With DFT (r2SCAN), we obtain for the (010) surface of ScAlO3 (P21/m) (11.3 Å film) a VBM depth below vacuum of 5.6 eV.

Calculations on the (110) surface plane of BiIrTh (F-43m, no. 216) (4.8 Å film) with hybrid DFT (HSE06) yield a VBM depth below vacuum of 3.6 eV.